## Pt3PdSi4 (space group Pm), Fe substituting for Pt (site 2 of 3), 1 in 12
PBEsol results
electronic DOS in a window of about ±0.4 eV centered on the Fermi energy: 0.255 states/eV per atom

## ZrCo6Ge6 (space group P6/mmm)
LDA results
remark: doubtful: the average over energy may be far from the value at the Fermi level itself, and can even change the other way
electronic DOS in a window of about ±0.4 eV centered on the Fermi energy: 0.679 states/eV per atom

## molybdenum monoarsenide (space group #194)
LDA (VWN) results
electronic DOS in a window of about ±0.4 eV centered on the Fermi energy: 0.488 states/eV per atom

## LuThAl₆ intermetallic (space group #187), neutral C at an interstitial site (Cᵢ), calculated in a cell of 24 atoms
r²SCAN+SOC results
electronic DOS in a window of about ±0.4 eV centered on the Fermi energy: 0.385 states/eV per atom

## C1 Hf1 N1 W1 (space group #156), neutral H at an interstitial site (Hᵢ), calculated in a cell of 36 atoms
LAK results
electronic DOS in a window of about ±0.4 eV centered on the Fermi energy: 0.324 states/eV per atom

## 3C-elemental silver, substitutional Hg (Hg_Ag), 1 in every 27 substituted
PBE results
remark: doubtful
electronic DOS in a window of about ±0.4 eV centered on the Fermi energy: 0.313 states/eV per atom

## Ag₅CdSn₂ intermetallic (space group #25)
PBEsol results
electronic DOS in a window of about ±0.4 eV centered on the Fermi energy: 0.269 states/eV per atom

## Nb1 S1 Se1, two-dimensional structure
LDA results
remark: doubtful: the average over energy may be far from the value at the Fermi level itself, and can even change the other way
electronic DOS in a window of about ±0.4 eV centered on the Fermi energy: 0.689 states/eV per atom